Calculated properties

Compound; Space group; Case; Functional; Result
CdLi2Mg; Fm-3m; constrained to the Li2MgIn lattice; r²SCAN; room-temperature resistivity 8.2 μΩ cm
NTi2Zn MAX phase; -; uniaxially strained by +2.4% along [1-100], zero transverse strain; HSE06; calculated E_g 0.00 eV